With r2SCAN, we obtain for interstitial Fe next to interstitial H in diamond cubic Si (Fd-3m) (net spin 3 μB at charge +2 and 2 μB at charge +1, in a metastable form at charge +2) (remark: one charge would lose its carrier to a band; such barriers missed their lab check, and real ones can be far lower) a classical activation energy for hole capture at charge +1, from the CC diagram of 0.46 eV. With r²SCAN+rVV10, we obtain for t-BaTiO3(001) (space group P4mm) between Ru-terminated RuAl(001) electrodes in short circuit (17-cation-layer film, TiO2 termination, CsCl-structured RuAl strained to the film lattice, abrupt monodomain model, polarization pointing from the first layer to the last) (remark: not checked against measurements; the electrode is strained by up to 5.9%) a DOS at the Fermi level in cation layer 13 of 0.0038 per eV per cation, a DOS at the Fermi level in cation layer 14 of 0.00026 per eV per cation, a DOS at the Fermi level in cation layer 15 of 0.026 per eV per cation, a DOS at the Fermi level in cation layer 16 of 0.011 per eV per cation and a DOS at the Fermi level in cation layer 17 of 0.17 per eV per cation. Calculations on the reaction PhSH → SPh* + H* (by S-H scission, opening one of the surface's Si-O bonds; PhSH = benzenethiol) on amorphous SiO2 with 4.1 OH per nm² (1.45 nm² cell) with r²SCAN+rVV10 (remark: this method missed its lab check on barriers; one patch of a glass that a learned potential made; the slab has a lower form) yield an activation barrier relative to the adsorbed state of 1.52 eV and a transition-state energy referenced to the reactants at infinite separation of 0.58 eV. With LAK on r²SCAN geometries, we obtain for a Zn atom (bonded to 4 O; 2.66 Å from the defect) at an O vacancy (charge +2; the missing O was bonded to 3 In and 1 Zn; nearest metals In at 2.2 Å, In at 2.6 Å, Zn at 2.7 Å, In at 2.7 Å and In at 3.3 Å) in a-InGaZnO (In:Ga:Zn = 2:1:1) (remark: such values missed their lab check; a learned potential made the glass; includes a lasting rearrangement of the glass) a ⁶⁷Zn NMR quadrupolar coupling parameter C_Q of -28.2 MHz. With r²SCAN+rVV10, we obtain for trichloro(cyclopentadienyl)hafnium adsorbed on amorphous Ta2O5 with 4.7 OH per nm² (1.27 nm² cell) (remark: includes a surface proton's move; one patch of a glass that a learned potential made; the slab has a lower form) a nearest-neighbor distance from the molecule's Hf to surface O of 1.99 Å, a nearest-neighbor distance from the molecule's Cl to surface H of 1.95 Å, a maximum relative elongation of the molecule's Hf–Cl bonds on adsorption of 10 % and a Q_Bader(adsorbate) of -0.07 e. Calculations on the Al vacancy on Ca-terminated C15 Al2Ca(311) (ideal cut, lowest-energy termination) with PBEsol (remark: the same calculation in r2SCAN missed its lab check on pure metals' adatoms; a lower path may exist; this ideal face wouldn't be stable in equilibrium) yield an E_m (⊥ [0-11]) of 1.63 eV and an E_f + E_m, diffusion ⊥ [0-11], stoichiometric, 300 °C of 1.86 eV. Calculations on the reaction N-H* + HfCp(NMe2)3 → N-Hf(C5H5)(NMe2)2* + HNMe2 (HfCp(NMe2)3 = (cyclopentadienyl)tris(dimethylamido)hafnium) at a full inhibitor layer of acetic acid (bound by AcOH + NH2* → C2H3O2* + NH3; 4.3 per nm²) on amorphous Si3N4, surface groups: 4.3 NH2/nm² + 4.3 NH/nm² (1.16 nm² supercell, gas pressure 10 Pa) with transition-state theory on HSE06-D3(BJ)//r²SCAN+rVV10 (remark: not checked against measurements; a spectator ligand has slipped on or left its metal; from a constrained structure, not a true saddle; its edge-sharing tetrahedra may be unusually reactive; one patch of a glass that a learned potential made; the slab has a lower form; with estimated vibrations) yield a log10(net TOF / s⁻¹) at 150 °C, without competing reactions of -23.3, a log10(net TOF / s⁻¹) at 250 °C, without competing reactions of -19.7 and a log10(net TOF / s⁻¹) at 350 °C, without competing reactions of -17.2. Calculations on loss of one O atom from adsorbed CH3O to the surface, forming CH3* and O*, on Al-terminated Al3Ti(110) with rev-vdW-DF2 yield a C-O bond length in the transition state (breaking bond) of 2.12 Å, a ν_imag of the transition state (magnitude, slab frozen) of 413 cm-1, a net QTAIM charge on the adsorbate in the transition state of -1.42 e and an E_ZPE(TS) − E_ZPE(IS) of -0.14 eV. With PBEsol on HSE06 geometries, we obtain for a H_i-Cu_Zn pair in wurtzite ZnO (charge +1, spin 1/2, about Cs symmetry, nucleus: Cu with 3 O at 1.84 to 1.90 Å and 1 H at 1.99 Å, part of the defect and with the most spin) (remark: transition-metal guests' couplings missed their lab check; the orbital term is left out, and may be large) an axial hyperfine parameter b of copper-63 (A∥ = a_iso + 2b) of -180 MHz. With transition-state theory on rev-vdW-DF2//r²SCAN+rVV10, we obtain for the reaction aniline → NHPh* + H* (by N-H scission) on model native oxide of W: a-WO3, 4.1 OH nm⁻² (1.46 nm² supercell, gas pressure 10 Pa) (remark: this method missed its lab check on sticking probabilities; one patch of a glass that a learned potential made; with estimated vibrations) a log10 of the rate constant from the adsorbed state in s⁻¹ at 250 °C of -3.0. With r2SCAN, we obtain for the point defect Cu_Nb in NbC (Fm-3m, No. 225) (chemical potentials bounded by the elemental phases or spontaneous vacancy formation, competing compounds not considered) (remark: not checked against measurements) a Cu impurity formation energy in the Nb-rich limit, referenced to bulk Cu of 3.05 eV and a Cu impurity formation energy in the C-rich limit, referenced to bulk Cu of 2.98 eV. With RPBE ΔSCF on r²SCAN+rVV10 geometries, we obtain for a Ti atom (in Cl3Ti; bonded to 3 Cl, and to 3 N of the surface) of the adsorbed product of the step N-H* + TiCl4 → N-TiCl3* + HCl on NH-terminated TiN(111) (1 ML of NH on the sites of the next N layer) (surface concentration Γ = 1.08 nm⁻²) (remark: its lab check passed, but had no case like this; an idealized termination; its calibration, in a metal, may not carry over; the product may have lower forms; less sure for a transition metal in a compound) a Ti 2p3/2 BE (vs. E_F, one-point calibration to experiment) of 455.74 eV.